Simulation summary

Within r2SCAN meta-GGA, the point defect Sn_As in yttrium platinum arsenide YPt5As (space group P4/mmm, no. 123) (1-in-4 replacement) is found to have a density of states within about 0.4 eV of the Fermi level of 0.214 states/eV per atom. Within r2SCAN meta-GGA, Rh3GeBi2(100) surface (space group Cmc2_1, no. 36) (17.4-Å-thick slab) is found to have a surface energy of 0.77 J/m². Within HISS, a (11-20)-oriented surface of hafnium titanium molybdenum nitride HfTi2MoN4 (space group P-3m1, no. 164) (7.3-Å-thick slab) is found to have a calculated band gap of 0.00 eV. Within PET-OMAD-S (machine-learned potential), intermetallic NbV2W3Mo6 (space group Cmmm, no. 65) is found to have a lowest optical phonon at the zone centre (negative if imaginary) of 101.9 cm⁻¹. La2RhPdGe4 (space group Amm2) was studied in DFT (PBEsol), where its bulk modulus equals 106 GPa. Ir substituting for Ru in hcp Ru (space group P63/mmc) (1 in 36) was studied in HSE06 hybrid DFT, where its density of states within about 0.4 eV of the Fermi level equals 0.604 states/eV per atom. Within r2SCAN meta-GGA, B5N4As (space group Imm2, no. 44) is found to have a formation energy of -0.58 eV per atom. intermetallic Ca2LaAu2(101) surface (space group P4/mbm, no. 127) (7.6-Å-thick slab) was studied in r2SCAN+SOC (remark: doubtful: it includes the strain energy of another functional's geometry), where its surface energy equals 0.88 J/m². The point defect Pt_Al in B8 AlP (1-in-18 replacement) was studied in mBEEF, where its density of states within about 0.4 eV of the Fermi level equals 0.103 states/eV per atom. Within r2SCAN meta-GGA, ordered Ba0.5Sr0.5 (space group P6_3/mmc, no. 194) is found to have a lattice constant a of 4.397 Å and a lattice constant c of 14.48 Å. Within r2SCAN meta-GGA, intermetallic AgCu9(110) surface (space group P4/mmm, no. 123) (3.7-Å-thick slab) is found to have a surface energy of 1.58 J/m². A (110)-oriented surface of cesium lithium iron chloride Cs2LiFeCl6 (space group Fm-3m, no. 225) (7.1-Å-thick slab) was studied in r2SCAN meta-GGA (remark: not the ground state), where its largest spin moment on one atom equals 4.005 μB. Within PBEsol+DMFT, the (001) surface of Mn5Ga6 (space group Immm) (11.8 Å film) is found to have a largest lasting moment of a d shell in the paramagnet of 3.556 μB and a largest instantaneous moment of a d shell of 3.688 μB. Within MS1, a (010)-oriented surface of magnesium zinc oxide Mg2ZnO3 (space group Ama2, no. 40) (4.0-Å-thick slab) is found to have an electron affinity of 3.09 eV. Within AM05, the point defect Ga_i[0] in yttrium rhodium gallium silicide YRh2GaSi (space group P4/nmm, no. 129) (30-atom host supercell) is found to have a density of states within about 0.4 eV of the Fermi level of 0.419 states/eV per atom. The point defect V_Al[0] (site 2 of 3) in ordered In0.125Ga0.5Al0.375N (space group Cm, no. 8) (supercell size: 32 atoms, reference: pure elements) was studied in r2SCAN+rVV10 (remark: doubtful: it includes the strain energy of another functional's geometry), where its formation energy equals 9.37 eV.